Calculated properties

r2SCAN+rVV10 gives PtNi₃Se₈ (space group R3̄m) an electrons per atom (filled shells, Ni 3d) of 8.6, a band centre from the Fermi level (filled shells, Ni 3d) of -2.94 eV, an electrons per atom (filled shells, Pt 5d) of 8.4, a band centre from the Fermi level (filled shells, Pt 5d) of -4.44 eV, an electrons per atom (filled shells, Se 4p) of 4.3 and a band centre from the Fermi level (filled shells, Se 4p) of -3.61 eV.
r²SCAN predicts that La5Sc3 (space group Cmmm) has an elastic constant (C11) of 40.0 GPa, an elastic constant (C12) of 27.6 GPa, an elastic constant (C13) of 29.2 GPa, an elastic constant (C22) of 47.6 GPa, an elastic constant (C23) of 17.2 GPa and an elastic constant (C33) of 50.7 GPa.
r²SCAN predicts that AlIrTiMg (space group F4̄3m) has an energy above hull of 7 meV/atom, a cohesive energy of 5.01 eV/atom, a density of 8.06 g/cm³ and a formation energy with spin-orbit coupling of -0.724 eV/atom.
HSE06 gives CuIrS2 (space group P21/m) a calculated band gap of 1.94 eV.
r²SCAN gives Fe6SiB2 (space group Immm) a net moment of 1.51 μB/atom.
r²SCAN gives ordered W₂.₅Mo₀.₅Al (space group P4̄m2) a shear modulus of 150 GPa, a Young's modulus of 378 GPa, a Poisson ratio of 0.26, a density of 14.5 g/cm³, a hydrostatic bulk modulus of 262 GPa and a universal anisotropy index of 0.25.
r2SCAN shifted to the HSE06 gap predicts that Li3SbS4 (space group I-42m) has an onset of direct absorption at 1 per μm of 3.40 eV, a calculated onset above band gap of 0.07 eV, an onset of direct absorption at 10 per μm of 3.61 eV, a direct absorption at 589 nm of 0.00 per μm and an efficiency of an ideal solar cell 0.5 μm thick by direct absorption of 1.7 %.
r²SCAN predicts that K2AgPbF8 (space group P-1) has a sizes of spin moments (with spin-orbit coupling, Ag) of 0.53 μB and a net spin moment (with spin-orbit coupling) of 0.99 μB per formula unit.